Relaxed structures from a DFT study of Hf on Pt's site in free-standing monolayer 1T-PtSe2

They can include metastable forms and reference structures, such as a clean host or a free molecule. Learned potentials proposed many of the starting structures, and made any amorphous part.

A slab (HfPt24Se50, charge +2), relaxed in r2SCAN+rVV10:
75
Lattice="18.4222 0 0 -9.2111 15.9541 0 0 0 19" pbc="T T F"
Se 9.191 13.639 7.927
Se 16.491 1.068 7.982
Se 1.825 1.113 8.123
Se 14.774 4.237 8.145
Se 0.032 4.263 8.12
Se 9.232 7.438 8.138
Se 9.194 1.045 8.165
Se 12.939 1.026 8.163
Se 5.441 1.056 8.202
Se 7.363 4.236 8.155
Se 11.071 4.23 8.154
Se 3.689 4.287 8.16
Se -1.835 7.447 8.17
Se 12.919 7.447 8.171
Se 1.843 7.471 8.178
Se 5.535 7.464 8.16
Se -0.015 10.643 8.194
Se -3.694 10.659 8.188
Se 3.666 10.651 8.201
Se 7.366 10.662 8.163
Se 11.063 10.665 8.164
Se -1.879 13.826 8.187
Se 1.832 13.813 8.19
Se 5.512 13.805 8.168
Se -5.572 13.867 8.196
Pt -1.778 3.124 9.42
Pt 7.329 0.005 9.499
Pt 11.063 -0.001 9.488
Pt 1.856 3.217 9.488
Pt 5.51 3.2 9.498
Pt 9.215 3.178 9.482
Pt 12.932 3.169 9.47
Pt -3.662 6.351 9.487
Pt 0.015 6.374 9.486
Pt 3.698 6.406 9.492
Pt 7.385 6.374 9.463
Pt 11.071 6.364 9.475
Pt -1.855 9.57 9.508
Pt 1.828 9.583 9.526
Pt 5.534 9.585 9.494
Pt 9.219 9.566 9.463
Pt 12.89 9.578 9.5
Pt -3.72 12.783 9.521
Pt -0.023 12.771 9.515
Pt 3.674 12.768 9.529
Pt 7.369 12.765 9.498
Pt 11.01 12.786 9.502
Hf 9.075 15.698 9.512
Pt 5.573 15.927 9.492
Pt 3.593 0.02 9.566
Se 7.364 2.134 10.817
Se 11.077 2.13 10.802
Se 14.8 2.11 10.794
Se -1.807 5.244 10.784
Se 1.866 5.335 10.821
Se 5.546 5.33 10.808
Se 9.224 5.308 10.797
Se 12.913 5.286 10.803
Se -3.693 8.483 10.822
Se -0.013 8.494 10.833
Se 3.696 8.523 10.827
Se 7.389 8.498 10.789
Se 11.046 8.492 10.8
Se -5.577 11.714 10.828
Se -1.87 11.703 10.837
Se 5.548 11.709 10.829
Se 9.199 11.675 10.825
Se -3.719 14.914 10.843
Se -0.011 14.915 10.816
Se 3.702 14.914 10.827
Se 0.051 2.142 10.867
Se 3.67 2.16 10.862
Se 1.824 11.714 10.853
Se -7.307 14.806 11.023
Se 7.208 14.775 11.073

A slab (HfPt24Se50, charge +2, net moment 2 μB), relaxed in r2SCAN+rVV10:
75
Lattice="18.4222 0 0 -9.2111 15.9541 0 0 0 19" pbc="T T F"
Se 1.933 1.117 8.002
Se 16.491 1.117 8
Se 9.212 13.718 7.995
Se 7.357 4.248 8.141
Se 11.063 4.249 8.139
Se 9.211 7.458 8.141
Se 5.496 1.04 8.171
Se 9.21 1.041 8.169
Se 12.925 1.04 8.166
Se 0 4.249 8.173
Se 3.651 4.242 8.17
Se 14.772 4.242 8.166
Se -1.826 7.449 8.206
Se 1.828 7.448 8.206
Se 5.507 7.457 8.172
Se 12.915 7.457 8.17
Se -3.674 10.647 8.207
Se 0 10.636 8.224
Se 3.674 10.647 8.206
Se 7.364 10.673 8.17
Se 11.059 10.673 8.171
Se -5.53 13.829 8.175
Se -1.847 13.811 8.206
Se 1.847 13.811 8.204
Se 5.532 13.83 8.172
Pt 3.644 0 9.503
Pt 7.353 0 9.504
Pt 11.069 0 9.5
Pt 14.778 0.001 9.499
Pt -1.822 3.157 9.5
Pt 1.822 3.156 9.501
Pt 5.515 3.184 9.475
Pt 9.211 3.189 9.464
Pt 12.908 3.184 9.47
Pt -3.676 6.368 9.503
Pt 0 6.367 9.533
Pt 3.677 6.368 9.505
Pt 7.368 6.382 9.466
Pt 11.055 6.382 9.465
Pt -5.534 9.585 9.505
Pt -1.843 9.571 9.543
Pt 1.844 9.571 9.542
Pt 5.535 9.586 9.505
Pt 9.211 9.585 9.475
Pt -7.389 12.797 9.502
Pt -3.696 12.77 9.534
Pt 0 12.765 9.542
Pt 3.697 12.77 9.531
Pt 7.389 12.798 9.501
Hf 9.214 15.942 9.497
Se 3.679 2.124 10.832
Se 7.365 2.142 10.801
Se 11.059 2.142 10.799
Se 14.743 2.125 10.828
Se -1.848 5.28 10.836
Se 1.847 5.279 10.837
Se 5.538 5.306 10.803
Se 9.212 5.317 10.783
Se 12.886 5.305 10.8
Se -3.703 8.497 10.838
Se 3.704 8.498 10.838
Se 7.385 8.505 10.802
Se 11.038 8.505 10.802
Se -5.564 11.715 10.837
Se 5.564 11.716 10.835
Se 9.211 11.705 10.831
Se -3.714 14.915 10.837
Se 0.001 14.913 10.836
Se 3.714 14.915 10.834
Se 0.001 8.496 10.867
Se -1.853 11.706 10.867
Se 1.854 11.707 10.866
Se -0.001 2.228 10.997
Se -7.278 14.838 11.005
Se 7.277 14.84 11.001

A slab (HfPt24Se50), relaxed in r2SCAN+rVV10:
75
Lattice="18.4222 0 0 -9.2111 15.9541 0 0 0 19" pbc="T T F"
Se 16.415 1.154 7.947
Se 1.883 1.103 8.115
Se 9.202 13.743 8.078
Se 12.913 1.047 8.186
Se 5.519 1.056 8.189
Se 9.214 1.057 8.188
Se 3.659 4.244 8.198
Se 0.005 4.257 8.198
Se 7.363 4.253 8.179
Se 11.054 4.254 8.173
Se 14.756 4.251 8.183
Se -1.839 7.446 8.205
Se 1.831 7.449 8.207
Se 12.904 7.446 8.19
Se 5.521 7.451 8.183
Se 9.209 7.45 8.177
Se -3.684 10.639 8.203
Se -0.003 10.638 8.209
Se 3.677 10.647 8.207
Se 11.059 10.64 8.185
Se 7.368 10.671 8.198
Se -5.533 13.831 8.195
Se -1.846 13.825 8.203
Se 1.844 13.823 8.206
Se 5.525 13.823 8.2
Pt 3.666 0.003 9.511
Pt 7.362 0.001 9.517
Pt 11.063 0.001 9.517
Pt 14.752 0.003 9.511
Hf 18.198 0.066 9.516
Pt 1.834 3.19 9.533
Pt 5.519 3.189 9.506
Pt 9.209 3.191 9.502
Pt 12.898 3.189 9.496
Pt 16.584 3.177 9.503
Pt -3.68 6.372 9.518
Pt -0.001 6.378 9.532
Pt 3.68 6.379 9.514
Pt 7.366 6.383 9.502
Pt 11.052 6.383 9.502
Pt -5.53 9.577 9.518
Pt -1.845 9.574 9.53
Pt 1.84 9.574 9.531
Pt 5.53 9.582 9.514
Pt 9.21 9.579 9.504
Pt -3.694 12.768 9.524
Pt -0.003 12.766 9.53
Pt 3.686 12.768 9.535
Pt 7.368 12.776 9.533
Pt 11.043 12.771 9.504
Se 3.681 2.124 10.837
Se 7.365 2.134 10.828
Se 11.057 2.136 10.826
Se 14.734 2.131 10.831
Se -1.844 5.283 10.836
Se 5.527 5.318 10.829
Se 9.208 5.32 10.823
Se 12.889 5.309 10.825
Se -3.689 8.502 10.848
Se 3.692 8.508 10.841
Se 7.37 8.51 10.829
Se 11.044 8.508 10.827
Se -5.547 11.709 10.837
Se 9.214 11.702 10.836
Se -3.699 14.902 10.839
Se 0.003 14.899 10.846
Se 3.709 14.911 10.84
Se 1.849 5.317 10.852
Se -0.003 8.507 10.857
Se -1.849 11.704 10.853
Se 1.842 11.704 10.859
Se 5.537 11.7 10.852
Se -7.344 14.87 10.893
Se -0.007 2.257 11.009
Se 7.223 14.818 11.053

A slab (HfPt24Se50, charge +1, net moment 1 μB), relaxed in r2SCAN+rVV10:
75
Lattice="18.4222 0 0 -9.2111 15.9541 0 0 0 19" pbc="T T F"
Se 9.197 13.647 7.937
Se 16.492 1.088 8.008
Se 1.851 1.106 8.109
Se 5.466 1.05 8.195
Se 9.202 1.048 8.169
Se 12.936 1.032 8.171
Se 7.363 4.243 8.161
Se 11.067 4.239 8.157
Se 14.765 4.246 8.157
Se 0.018 4.261 8.151
Se 3.679 4.269 8.169
Se -1.835 7.45 8.183
Se 9.22 7.443 8.152
Se 12.912 7.45 8.175
Se 1.84 7.459 8.187
Se 5.526 7.457 8.169
Se -0.008 10.64 8.199
Se 3.674 10.644 8.196
Se -3.69 10.65 8.195
Se 7.365 10.661 8.171
Se 11.059 10.659 8.173
Se -5.555 13.849 8.192
Se -1.866 13.821 8.193
Se 1.839 13.812 8.191
Se 5.521 13.813 8.174
Pt 3.623 0.009 9.543
Pt 7.342 0.004 9.501
Pt -1.805 3.148 9.453
Pt 1.845 3.2 9.495
Pt 5.514 3.193 9.495
Pt 9.214 3.183 9.483
Pt 12.92 3.176 9.476
Pt -3.669 6.363 9.496
Pt 0.007 6.376 9.502
Pt 3.688 6.39 9.5
Pt 7.374 6.377 9.479
Pt 11.063 6.371 9.48
Pt -1.85 9.574 9.516
Pt 1.837 9.577 9.521
Pt 5.532 9.582 9.5
Pt 9.212 9.57 9.478
Pt 12.888 9.579 9.505
Pt -3.71 12.776 9.523
Pt -0.013 12.768 9.519
Pt 3.683 12.764 9.522
Pt 7.373 12.769 9.501
Pt 11.021 12.779 9.501
Hf 9.099 15.725 9.511
Pt 5.562 15.935 9.501
Pt 1.853 15.952 9.493
Se 3.673 2.146 10.844
Se 7.365 2.135 10.815
Se 11.068 2.13 10.804
Se 14.774 2.116 10.806
Se -1.826 5.266 10.803
Se 1.853 5.319 10.826
Se 5.536 5.32 10.812
Se 9.217 5.311 10.801
Se 12.902 5.296 10.805
Se -3.694 8.495 10.829
Se -0.007 8.501 10.838
Se 3.694 8.515 10.831
Se 7.38 8.502 10.804
Se 11.042 8.497 10.807
Se -5.572 11.715 10.829
Se -1.862 11.706 10.843
Se 1.836 11.709 10.848
Se 5.551 11.709 10.83
Se 9.202 11.683 10.827
Se -3.709 14.91 10.84
Se -0.006 14.91 10.821
Se 3.7 14.908 10.827
Se 0.029 2.154 10.884
Se -7.293 14.814 11.008
Se 7.221 14.786 11.063

A slab (HfPt24Se50, charge +1, net moment 1 μB), relaxed in HSE06:
75
Lattice="18.4601 0 0 -9.23 15.9869 0 0 0 19" pbc="T T F"
Se 16.515 1.1 8.024
Se 9.217 13.672 7.958
Se 1.871 1.117 8.12
Se 9.221 1.049 8.186
Se 12.961 1.035 8.185
Se 5.48 1.054 8.211
Se 11.089 4.249 8.169
Se 0.017 4.271 8.173
Se 3.687 4.28 8.186
Se 7.378 4.253 8.175
Se 14.794 4.255 8.17
Se -1.837 7.467 8.202
Se 1.845 7.476 8.207
Se 5.538 7.474 8.184
Se 9.239 7.457 8.164
Se 12.94 7.466 8.19
Se -3.696 10.673 8.215
Se -0.007 10.663 8.221
Se 3.682 10.667 8.215
Se 7.381 10.684 8.187
Se 11.081 10.68 8.188
Se -1.869 13.849 8.216
Se 1.843 13.84 8.212
Se 5.53 13.84 8.197
Se -5.563 13.875 8.216
Pt 3.641 0.008 9.541
Pt 7.359 0.004 9.5
Pt -1.813 3.163 9.454
Pt 1.851 3.209 9.493
Pt 5.527 3.202 9.49
Pt 9.233 3.191 9.475
Pt 12.945 3.183 9.468
Pt -3.677 6.377 9.49
Pt 0.008 6.392 9.501
Pt 3.697 6.405 9.496
Pt 7.39 6.391 9.471
Pt 11.086 6.385 9.471
Pt -1.852 9.593 9.516
Pt 1.842 9.598 9.52
Pt 5.544 9.602 9.496
Pt 9.231 9.588 9.471
Pt 12.916 9.597 9.501
Pt -3.715 12.8 9.525
Pt -0.012 12.794 9.519
Pt 3.69 12.79 9.522
Pt 7.387 12.791 9.499
Pt 11.05 12.798 9.501
Hf 9.124 15.773 9.51
Pt 1.856 15.984 9.489
Pt 5.565 15.969 9.499
Se 3.685 2.15 10.818
Se 7.382 2.141 10.788
Se 11.091 2.136 10.776
Se 14.799 2.123 10.78
Se -1.828 5.281 10.781
Se 1.86 5.332 10.803
Se 5.55 5.333 10.784
Se 9.237 5.323 10.769
Se 12.929 5.307 10.775
Se -3.701 8.511 10.804
Se -0.005 8.519 10.816
Se 3.704 8.533 10.807
Se 7.397 8.519 10.776
Se 11.065 8.512 10.778
Se -5.58 11.736 10.809
Se -1.862 11.729 10.822
Se 1.84 11.732 10.826
Se 5.562 11.732 10.807
Se 9.222 11.702 10.801
Se -3.713 14.939 10.822
Se -0.004 14.941 10.799
Se 3.708 14.937 10.806
Se 0.029 2.177 10.873
Se -7.294 14.838 10.99
Se 7.23 14.814 11.042

A slab (HfPt24Se50, charge +1, net moment 1 μB), relaxed in HSE06:
75
Lattice="18.4601 0 0 -9.23 15.9869 0 0 0 19" pbc="T T F"
Se 9.224 13.681 7.967
Se 1.89 1.115 8.079
Se 16.557 1.112 8.072
Se 5.474 1.044 8.193
Se 9.225 1.048 8.178
Se 12.976 1.042 8.191
Se 7.37 4.249 8.165
Se 11.083 4.248 8.164
Se -0.002 4.286 8.167
Se 3.673 4.273 8.169
Se 14.781 4.27 8.167
Se -1.846 7.479 8.197
Se 1.838 7.48 8.198
Se 5.527 7.472 8.18
Se 9.227 7.457 8.16
Se 12.926 7.471 8.179
Se -3.697 10.674 8.211
Se -0.006 10.668 8.216
Se 3.686 10.673 8.211
Se 7.377 10.684 8.189
Se 11.073 10.685 8.189
Se -1.866 13.847 8.207
Se 1.853 13.845 8.206
Se -5.56 13.859 8.208
Se 5.547 13.855 8.207
Pt 7.357 0.003 9.487
Pt 11.093 0.002 9.486
Pt -1.832 3.193 9.463
Pt 1.829 3.197 9.466
Pt 5.513 3.193 9.471
Pt 9.226 3.189 9.467
Pt 12.94 3.191 9.469
Pt -3.689 6.393 9.484
Pt -0.004 6.402 9.494
Pt 3.683 6.397 9.485
Pt 7.378 6.386 9.464
Pt 11.075 6.385 9.464
Pt -1.854 9.601 9.512
Pt 1.842 9.602 9.513
Pt 5.54 9.599 9.495
Pt 9.226 9.584 9.471
Pt 12.91 9.598 9.494
Pt -3.711 12.797 9.52
Pt -0.006 12.799 9.512
Pt 3.698 12.796 9.52
Pt 7.393 12.79 9.508
Pt 11.055 12.791 9.508
Pt -5.592 15.983 9.521
Pt 5.583 15.98 9.518
Hf 9.22 15.766 9.551
Se 3.663 2.141 10.795
Se 7.369 2.139 10.774
Se 11.084 2.139 10.773
Se 14.792 2.138 10.792
Se -1.846 5.31 10.783
Se 1.841 5.315 10.785
Se 5.535 5.32 10.772
Se 9.227 5.32 10.763
Se 12.919 5.317 10.77
Se -3.706 8.521 10.798
Se -0.006 8.527 10.81
Se 3.696 8.524 10.799
Se 7.39 8.511 10.774
Se 11.062 8.51 10.773
Se -5.573 11.729 10.809
Se -1.857 11.735 10.819
Se 1.844 11.736 10.82
Se 5.561 11.729 10.81
Se 9.225 11.694 10.806
Se -3.718 14.94 10.809
Se -0.005 14.947 10.789
Se 3.708 14.94 10.808
Se -0.001 2.183 10.874
Se -7.26 14.816 11.03
Se 7.248 14.814 11.033

A slab (HfPt24Se50), relaxed in HSE06:
75
Lattice="18.4601 0 0 -9.23 15.9869 0 0 0 19" pbc="T T F"
Se 16.451 1.155 7.971
Se 1.905 1.112 8.123
Se 9.223 13.752 8.084
Se 12.94 1.049 8.201
Se 5.532 1.059 8.205
Se 9.234 1.058 8.204
Se 0.004 4.268 8.217
Se 3.669 4.254 8.213
Se 7.379 4.262 8.193
Se 11.076 4.262 8.186
Se 14.786 4.259 8.198
Se -1.842 7.461 8.223
Se 1.835 7.464 8.226
Se 5.532 7.467 8.201
Se 9.229 7.464 8.191
Se 12.932 7.461 8.205
Se -3.69 10.66 8.222
Se -0.002 10.659 8.229
Se 3.684 10.668 8.226
Se 7.382 10.69 8.213
Se 11.082 10.66 8.199
Se 1.848 13.849 8.224
Se 5.534 13.85 8.219
Se -5.54 13.857 8.214
Se -1.848 13.851 8.222
Pt 3.68 0.002 9.508
Pt 7.379 0.001 9.512
Pt 11.085 0.001 9.512
Pt 14.777 0.002 9.507
Hf 18.262 0.049 9.512
Pt 1.84 3.199 9.528
Pt 5.532 3.196 9.5
Pt 9.228 3.197 9.494
Pt 12.924 3.196 9.488
Pt 16.615 3.188 9.5
Pt -3.688 6.386 9.512
Pt -0.001 6.392 9.53
Pt 3.689 6.392 9.511
Pt 7.382 6.396 9.495
Pt 11.075 6.395 9.494
Pt -5.541 9.595 9.512
Pt -1.848 9.592 9.528
Pt 1.845 9.593 9.529
Pt 5.541 9.601 9.51
Pt 9.229 9.597 9.496
Pt -3.699 12.793 9.522
Pt -0.002 12.791 9.528
Pt 3.694 12.792 9.533
Pt 7.382 12.797 9.527
Pt 11.069 12.792 9.5
Se 3.692 2.13 10.81
Se 7.382 2.139 10.8
Se 11.08 2.141 10.797
Se 14.762 2.137 10.804
Se -1.848 5.295 10.812
Se 1.853 5.328 10.827
Se 5.54 5.328 10.802
Se 9.228 5.33 10.793
Se 12.915 5.319 10.796
Se -3.697 8.518 10.822
Se -0.002 8.524 10.834
Se 3.7 8.525 10.817
Se 7.387 8.526 10.801
Se 11.067 8.524 10.799
Se -5.556 11.73 10.812
Se -1.851 11.726 10.829
Se 1.846 11.727 10.835
Se 5.548 11.724 10.827
Se 9.233 11.722 10.808
Se -3.703 14.931 10.815
Se 0.004 14.93 10.82
Se 3.715 14.94 10.817
Se -7.336 14.887 10.883
Se -0.005 2.268 10.983
Se 7.233 14.843 11.029

A slab (HfPt24Se50, charge +2), relaxed in HSE06:
75
Lattice="18.4601 0 0 -9.23 15.9869 0 0 0 19" pbc="T T F"
Se 9.228 13.684 7.955
Se 1.878 1.115 8.073
Se 16.578 1.115 8.067
Se 0.002 4.304 8.142
Se 9.231 7.445 8.138
Se 5.46 1.042 8.184
Se 9.23 1.042 8.166
Se 13.001 1.041 8.182
Se 7.368 4.237 8.151
Se 11.093 4.237 8.15
Se 3.671 4.278 8.154
Se 14.792 4.278 8.152
Se -1.842 7.494 8.185
Se 1.843 7.494 8.186
Se 5.53 7.471 8.164
Se 12.931 7.471 8.164
Se -3.692 10.683 8.202
Se 0 10.68 8.208
Se 3.692 10.682 8.203
Se 7.382 10.683 8.174
Se 11.077 10.683 8.174
Se -5.564 13.863 8.2
Se -1.865 13.851 8.196
Se 1.865 13.85 8.195
Se 5.563 13.861 8.2
Pt -1.817 3.194 9.448
Pt 7.38 6.375 9.446
Pt 11.082 6.375 9.446
Pt 7.355 0.004 9.476
Pt 11.106 0.004 9.475
Pt 1.82 3.196 9.45
Pt 5.504 3.189 9.462
Pt 9.231 3.181 9.456
Pt 12.958 3.189 9.46
Pt -3.682 6.397 9.472
Pt 0.001 6.412 9.481
Pt 3.684 6.398 9.473
Pt -1.848 9.611 9.508
Pt 1.847 9.611 9.508
Pt 5.545 9.595 9.482
Pt 9.23 9.571 9.45
Pt 12.915 9.596 9.482
Pt -3.709 12.802 9.515
Pt 0 12.808 9.505
Pt 3.708 12.801 9.515
Pt 7.403 12.783 9.503
Pt 11.056 12.784 9.502
Pt -5.609 15.98 9.522
Pt 5.61 15.979 9.52
Hf 9.223 15.741 9.567
Se 9.231 5.311 10.75
Se 3.65 2.137 10.795
Se 7.367 2.138 10.765
Se 11.097 2.138 10.764
Se 14.813 2.136 10.792
Se -1.837 5.31 10.773
Se 1.839 5.312 10.775
Se 5.534 5.314 10.762
Se 12.928 5.313 10.761
Se -3.701 8.521 10.79
Se 0 8.53 10.805
Se 3.701 8.522 10.79
Se 7.395 8.497 10.756
Se 11.066 8.497 10.756
Se -5.568 11.722 10.804
Se -1.85 11.743 10.815
Se 1.849 11.743 10.816
Se 5.567 11.721 10.804
Se 9.23 11.673 10.799
Se -3.719 14.942 10.806
Se 3.72 14.942 10.805
Se 0.001 14.956 10.779
Se 0.002 2.167 10.874
Se -7.252 14.796 11.04
Se 7.249 14.793 11.045

A slab (HfPt24Se50, charge -1, net moment 1 μB), relaxed in r2SCAN+rVV10:
75
Lattice="18.4222 0 0 -9.2111 15.9541 0 0 0 19" pbc="T T F"
Se 16.417 1.16 7.935
Se 1.889 1.112 8.119
Se 9.19 13.771 8.134
Se 5.52 1.058 8.191
Se 9.221 1.053 8.193
Se 12.909 1.055 8.197
Se 14.753 4.245 8.197
Se -0.005 4.263 8.187
Se 3.68 4.251 8.187
Se 7.352 4.255 8.171
Se 11.049 4.259 8.157
Se -1.844 7.449 8.204
Se 1.832 7.449 8.196
Se 5.527 7.444 8.177
Se 12.909 7.443 8.192
Se 9.203 7.459 8.173
Se -3.686 10.638 8.203
Se -0.008 10.64 8.208
Se 3.676 10.641 8.197
Se 7.368 10.642 8.19
Se 11.053 10.646 8.195
Se -5.542 13.834 8.2
Se -1.846 13.825 8.203
Se 1.839 13.825 8.205
Se 5.52 13.824 8.193
Pt 3.668 0.005 9.515
Pt 7.365 0.002 9.518
Pt 11.065 0 9.522
Hf 18.192 0.159 9.55
Pt -1.824 3.169 9.508
Pt 1.834 3.194 9.536
Pt 5.517 3.189 9.506
Pt 9.219 3.187 9.5
Pt 12.884 3.196 9.504
Pt -3.68 6.371 9.521
Pt 0.003 6.376 9.527
Pt 3.68 6.378 9.508
Pt 7.371 6.38 9.499
Pt 11.059 6.378 9.5
Pt -1.849 9.575 9.53
Pt 1.84 9.573 9.524
Pt 5.526 9.576 9.51
Pt 9.207 9.581 9.51
Pt 12.891 9.575 9.519
Pt -3.693 12.767 9.526
Pt -0.005 12.767 9.53
Pt 3.69 12.761 9.528
Pt 7.361 12.765 9.539
Pt 11.039 12.778 9.519
Pt 5.553 15.951 9.506
Se 3.701 2.118 10.849
Se 7.364 2.134 10.828
Se 11.061 2.128 10.841
Se 14.758 2.115 10.836
Se -1.837 5.279 10.831
Se 1.851 5.314 10.844
Se 5.529 5.318 10.824
Se 9.215 5.315 10.813
Se 12.896 5.31 10.837
Se -3.689 8.502 10.85
Se 3.686 8.506 10.837
Se 7.368 8.505 10.826
Se 11.045 8.507 10.83
Se -5.542 11.705 10.841
Se 5.53 11.691 10.849
Se -3.698 14.902 10.839
Se 3.722 14.905 10.832
Se 0 8.504 10.853
Se -1.847 11.702 10.858
Se 1.845 11.7 10.853
Se 9.224 11.692 10.852
Se -7.35 14.882 10.892
Se 0.003 14.897 10.851
Se 7.241 14.832 11.045
Se -0.017 2.277 11.065

A slab (HfPt24Se50, charge -2, net moment 2 μB), relaxed in r2SCAN+rVV10:
75
Lattice="18.4222 0 0 -9.2111 15.9541 0 0 0 19" pbc="T T F"
Se 16.438 1.122 7.867
Se 9.205 13.725 8.012
Se 1.839 1.086 8.136
Se 9.216 1.064 8.148
Se 11.056 4.229 8.135
Se 7.361 4.254 8.141
Se 5.531 7.456 8.145
Se 9.2 7.454 8.137
Se 3.706 10.647 8.138
Se 11.063 10.629 8.148
Se 5.536 13.837 8.143
Se 5.509 1.064 8.155
Se 12.889 1.083 8.152
Se 14.752 4.247 8.164
Se 0.029 4.267 8.16
Se 3.663 4.254 8.163
Se -1.836 7.447 8.169
Se 1.838 7.434 8.159
Se 12.898 7.439 8.17
Se -3.68 10.638 8.166
Se 0.005 10.638 8.172
Se 7.387 10.663 8.165
Se -5.526 13.838 8.157
Se -1.844 13.83 8.163
Se 1.839 13.83 8.156
Pt 3.656 0 9.485
Pt 7.358 0.001 9.481
Pt 11.063 0.004 9.474
Pt 1.835 3.191 9.503
Pt 5.518 3.188 9.478
Pt 9.205 3.191 9.47
Pt 12.898 3.198 9.477
Pt 16.574 3.159 9.463
Pt -3.677 6.371 9.488
Pt 0.006 6.381 9.491
Pt 3.685 6.386 9.479
Pt 7.367 6.382 9.469
Pt 11.056 6.382 9.478
Pt -5.526 9.573 9.487
Pt -1.838 9.576 9.492
Pt 1.851 9.584 9.485
Pt 5.539 9.589 9.472
Pt 9.225 9.568 9.473
Pt -3.693 12.77 9.487
Pt -0.001 12.769 9.487
Pt 3.682 12.759 9.475
Pt 7.369 12.811 9.496
Pt 11.047 12.762 9.461
Hf 8.868 15.92 9.489
Pt 5.594 15.95 9.476
Se 3.677 2.12 10.809
Se 7.369 2.126 10.799
Se 11.047 2.129 10.794
Se 14.724 2.116 10.81
Se -1.832 5.305 10.802
Se 1.849 5.327 10.818
Se 5.529 5.319 10.798
Se 9.211 5.32 10.786
Se 12.911 5.304 10.816
Se -3.676 8.504 10.816
Se -0.012 8.499 10.824
Se 3.694 8.524 10.794
Se 7.374 8.509 10.793
Se 11.054 8.53 10.819
Se -5.544 11.705 10.804
Se -1.851 11.704 10.818
Se 1.842 11.723 10.822
Se 5.541 11.717 10.788
Se 9.225 11.696 10.799
Se -7.364 14.859 10.841
Se -3.704 14.892 10.813
Se 0.009 14.898 10.807
Se 3.706 14.899 10.777
Se -0.013 2.22 10.919
Se 7.24 14.804 11.133

A slab (HfPt24Se50), relaxed in HSE06:
75
Lattice="18.4601 0 0 -9.23 15.9869 0 0 0 19" pbc="T T F"
Se 16.484 1.147 7.99
Se 1.978 1.152 7.977
Se 9.229 13.801 8.114
Se 5.535 1.059 8.164
Se 9.228 1.059 8.178
Se 12.92 1.059 8.168
Se -0.003 4.271 8.186
Se 3.662 4.252 8.173
Se 7.382 4.267 8.158
Se 11.077 4.266 8.16
Se 14.795 4.25 8.178
Se -1.838 7.463 8.193
Se 1.834 7.464 8.192
Se 5.529 7.464 8.171
Se 9.229 7.469 8.166
Se 12.929 7.463 8.172
Se -3.689 10.666 8.193
Se -0.002 10.662 8.198
Se 3.685 10.666 8.194
Se 7.379 10.676 8.181
Se 11.077 10.677 8.181
Se -5.541 13.854 8.184
Se -1.848 13.854 8.192
Se 1.845 13.855 8.194
Se 5.537 13.854 8.186
Pt 3.686 0.007 9.463
Pt 7.375 0.003 9.483
Pt 11.08 0.003 9.485
Pt 14.769 0.007 9.466
Hf 0.012 0.208 9.478
Pt -1.84 3.192 9.488
Pt 1.838 3.192 9.484
Pt 5.533 3.199 9.458
Pt 9.228 3.201 9.465
Pt 12.924 3.198 9.463
Pt -3.688 6.388 9.479
Pt -0.002 6.394 9.5
Pt 3.685 6.389 9.477
Pt 7.382 6.399 9.466
Pt 11.075 6.399 9.467
Pt -5.541 9.598 9.481
Pt -1.848 9.594 9.497
Pt 1.844 9.595 9.497
Pt 5.538 9.598 9.482
Pt 9.229 9.602 9.473
Pt -7.387 12.801 9.49
Pt -3.698 12.795 9.495
Pt -0.002 12.793 9.498
Pt 3.694 12.795 9.497
Pt 7.384 12.801 9.49
Se 3.697 2.134 10.771
Se 7.377 2.145 10.766
Se 11.078 2.144 10.769
Se 14.761 2.133 10.776
Se -1.852 5.311 10.791
Se 1.85 5.31 10.788
Se 5.539 5.326 10.767
Se 9.228 5.333 10.765
Se 12.918 5.327 10.77
Se -3.698 8.52 10.786
Se -0.002 8.526 10.803
Se 3.695 8.519 10.787
Se 7.386 8.527 10.773
Se 11.072 8.527 10.773
Se -5.546 11.724 10.791
Se -1.851 11.728 10.8
Se 1.847 11.727 10.801
Se 5.544 11.724 10.792
Se 9.229 11.729 10.781
Se -3.719 14.939 10.779
Se -0.003 14.93 10.794
Se 3.713 14.939 10.782
Se -7.303 14.887 10.892
Se 7.306 14.89 10.884
Se 0.001 2.324 11.023

A slab (HfPt24Se50, charge -1, net moment 1 μB), relaxed in HSE06:
75
Lattice="18.4601 0 0 -9.23 15.9869 0 0 0 19" pbc="T T F"
Se 1.961 1.125 7.881
Se 16.476 1.153 7.932
Se 3.806 4.338 7.974
Se 5.537 1.062 8.058
Se 9.231 1.065 8.084
Se 12.914 1.063 8.089
Se -0.041 4.238 8.114
Se 14.79 4.248 8.105
Se 7.399 4.278 8.055
Se 11.075 4.28 8.07
Se -1.85 7.457 8.106
Se 1.831 7.452 8.091
Se 5.544 7.475 8.07
Se 9.238 7.482 8.086
Se 12.925 7.465 8.096
Se -3.696 10.661 8.107
Se -0.01 10.655 8.096
Se 3.688 10.662 8.1
Se 7.386 10.674 8.1
Se 11.072 10.686 8.115
Se -5.552 13.842 8.099
Se -1.855 13.851 8.09
Se 1.841 13.855 8.093
Se 5.539 13.856 8.109
Se 9.22 13.853 8.101
Pt 5.543 3.208 9.342
Pt 3.689 0.01 9.36
Pt 7.373 0.003 9.379
Pt 11.074 -0.001 9.395
Pt 14.76 0.006 9.393
Pt 1.809 3.153 9.364
Pt 9.231 3.202 9.375
Pt 12.91 3.197 9.385
Pt 16.596 3.184 9.438
Pt -0.002 6.377 9.401
Pt 3.697 6.391 9.362
Pt 7.386 6.404 9.371
Pt 11.074 6.403 9.39
Pt 14.769 6.385 9.404
Pt -5.543 9.6 9.405
Pt -1.85 9.589 9.405
Pt 1.841 9.586 9.393
Pt 5.536 9.598 9.395
Pt 9.227 9.608 9.404
Pt -7.393 12.814 9.427
Pt -3.701 12.794 9.404
Pt -0.006 12.789 9.395
Pt 3.688 12.791 9.403
Pt 7.377 12.804 9.421
Hf 0.014 0.339 9.473
Se 3.699 2.151 10.631
Se 1.867 5.279 10.645
Se 7.375 2.137 10.672
Se 11.072 2.132 10.691
Se 14.729 2.123 10.716
Se -1.85 5.314 10.712
Se 5.539 5.326 10.653
Se 9.225 5.33 10.677
Se 12.912 5.323 10.694
Se -3.695 8.521 10.706
Se 0.002 8.518 10.702
Se 3.682 8.517 10.695
Se 7.378 8.528 10.688
Se 11.072 8.531 10.703
Se -5.538 11.725 10.715
Se -1.848 11.727 10.705
Se 1.838 11.721 10.698
Se 5.523 11.724 10.716
Se 9.22 11.738 10.713
Se -3.714 14.943 10.68
Se -0.01 14.923 10.694
Se 3.701 14.929 10.696
Se -7.297 14.909 10.802
Se 7.307 14.89 10.792
Se -0.178 2.278 11.119
